DFT results

rev-vdW-DF2//r2SCAN+rVV10 gives the etch step (*O)SiF3 + F(g) → *O• + SiF4(g) (F• breaking the last Si-O back bond, from the Si side; once the site has reacted with 2 HF) on α-cristobalite SiO2(101) with 4.9 F per nm² (1.63 nm² cell) (remark: not checked against measurements) a pre-reaction adsorption energy, negative for a bound state of -0.25 eV, a ΔE (separated reactants → separated products) of -1.04 eV, an E(adsorbed products) − E(separated reactants) of -1.36 eV and a desorption energy of the gaseous reaction product of 0.32 eV.
r2SCAN+rVV10 predicts that the reaction Ge-H* + InMe3 → Ge-Me* + InHMe2 (ligand's swap with surface hydrogen) on Ge(100)-(2×1) with H-Ge-Ge-H surface dimers (1.28 nm² surface cell) (remark: not checked against measurements) has an adsorption energy prior to reaction, negative for binding of -0.56 eV, an energy of the separated products relative to the separated reactants of -0.09 eV, a reaction energy excluding product desorption (separated reactants to adsorbed products) of -0.57 eV and an energy cost of desorbing the gaseous product from the surface of 0.49 eV.